Formula & Space group & Case & Functional & Remark & Highest-frequency Γ mode without LO–TO splitting [1/cm] \\
\hline
In3AlPAs3 & R3m & +3% uniaxial strain along [1-100], other dimensions held & DFT-r2SCAN & without LO-TO splitting & 355 \\